Formula	Space group	Case	Method	Remark	Result
indium gallium zinc oxide	P2/m	mercury-on-gallium substitution, no cation disorder, net spin moment per supercell 0 μB in charge state +1 and 1 μB in charge state 0	HSE06	such values missed their lab check	relaxation energy (charge +1, from the geometry of charge 0) 0.68 eV; Huang Rhys factor (charge +1, from the geometry of charge 0) 14; effective phonon energy (charge +1, along the +1/0 configuration coordinate) 39 meV; relaxation energy (charge 0, from the geometry of charge +1) 0.82 eV; Huang Rhys factor (charge 0, from the geometry of charge +1) 18; effective phonon energy (charge 0, along the +1/0 configuration coordinate) 39 meV
monoclinic (P21/c) ZrO2 with Mg on 3.12% of the cation sites and Mo on 3.12% of the cation sites	-	stress-free, one quasi-random Zr30MgMoO64 cell	r2SCAN+rVV10	not checked against measurements	Hill bulk modulus 161 GPa; Hill shear modulus 89 GPa
aluminium	Fm-3m	uniaxial tension along [100] superimposed on a constant hydrostatic pressure of 4 GPa, other stress components relaxed, stress and strain relative to the hydrostatic state	r2SCAN	-	lowest phonon frequency (over a small supercell's wavevectors without the translations, negative if imaginary, at 17.5% tensile strain) -0.43 THz
bixbyite indium sesquioxide	Ia-3	defect pair of an oxygen self-interstitial and a tin-on-indium substitution, charge state -1, at the In site coordinated by 6 O at 2.13–2.23 Å	r2SCAN	-	Bader charge of O (one atom 1.0 Å from the defect's centre) -1.27 e; Bader charge of O (mean over 3 atoms 2.1 Å from the defect's centre) -1.29 e; Bader charge of O (one atom 2.6 Å from the defect's centre) -1.29 e; Bader charge of In (mean over 3 atoms 2.8 Å from the defect's centre) 1.96 e; Bader charge of O (one atom 2.9 Å from the defect's centre) -1.28 e; Bader charge of O (one atom 3.2 Å from the defect's centre) -1.28 e